DFT results

Task: estimate the optB88-vdW//rev-vdW-DF2 result for the reaction Ru(PhEt)(chd)* → Ru(PhEt)* + chd* on Ru(0001) precovered with 5.0 O per nm² (1.59 nm² cell, PhEt: ethylbenzene, chd: 1,3-cyclohexadiene) (remark: the same calculation in rev-vdW-DF2 missed its lab check on clean surfaces' barriers; DFT didn't follow the whole path).
Answer: activation barrier from the adsorbed reactant 3.74 eV and energy of the transition state relative to the gas-phase reactant 1.98 eV

Task: estimate the r²SCAN+rVV10//rev-vdW-DF2 result for the Mo(111) surface reaction Cp → cyclo[CCHCHCHCH] + H (all species adsorbed) (remark: the same calculation in rev-vdW-DF2 missed its lab check).
Answer: activation barrier from the adsorbed reactant 0.99 eV

Q: What does r²SCAN+rVV10//rev-vdW-DF2 give for Rh(C2H5)(CO)2* dissociation into Rh(CO)2* and C2H5* on Rh(111) (remark: the same calculation in rev-vdW-DF2 missed its lab check; the slab's lower magnetic state isn't used)?
A: The activation barrier from the adsorbed reactant is 0.44 eV.

Task: estimate the rev-vdW-DF2 result for formation of cyclo[CCCHCHCHCH]* and H* from cyclo[CCHCHCHCHCH]* on the Ir(211) facet (remark: this method missed its lab check).
Answer: activation barrier from the adsorbed reactant 0.98 eV

Q: What does rev-vdW-DF2 give for the decomposition of adsorbed SiCl2N(C(CH3)(NCH3))(CH3) to adsorbed Me-amd and SiCl2 on Si-terminated MnP-type RhSi(011) (lattice parameters b < a < c) (Me-amd: N,N'-dimethylacetamidinate) (remark: this method missed its lab check)?
A: The activation barrier from the adsorbed reactant is 0.54 eV.